Task: estimate the DD-RSH-CAM result for Li₂MgH₄ [No. 65].
Answer: calculated excess of the least direct gap over the band gap by DD-RSH-CAM 0.03 eV

Q: What does DD-RSH-CAM with spin-orbit coupling give for SrUO4 [R-3m]?
A: The calculated excess of the least direct gap over the band gap by DD-RSH-CAM is 0.31 eV.

Task: estimate the DD-RSH-CAM with spin-orbit coupling result for CaPb₃F₈ [No. 221].
Answer: calculated excess of the least direct gap over the band gap by DD-RSH-CAM 0.17 eV

Q: What does DD-RSH-CAM with spin-orbit coupling give for cadmium chloride [No. 166]?
A: The calculated excess of the least direct gap over the band gap by DD-RSH-CAM is 0.15 eV.

Q: What does DD-RSH-CAM with spin-orbit coupling give for InSiHS [No. 164]?
A: The calculated excess of the least direct gap over the band gap by DD-RSH-CAM is 0.00 eV.

Q: What does DD-RSH-CAM with spin-orbit coupling give for LaIBr₂ [No. 11]?
A: The calculated excess of the least direct gap over the band gap by DD-RSH-CAM is 0.00 eV.

Task: estimate the DD-RSH-CAM with spin-orbit coupling result for HgInAlTe₄ [No. 82].
Answer: calculated excess of the least direct gap over the band gap by DD-RSH-CAM 0.00 eV

Q: What does DD-RSH-CAM with spin-orbit coupling give for LiAsSe₂ [No. 9]?
A: The calculated excess of the least direct gap over the band gap by DD-RSH-CAM is 0.11 eV.